First-principles data

With r²SCAN, we obtain for aluminum sulfide (AlS) (#58) a calculated band gap of 2.13 eV.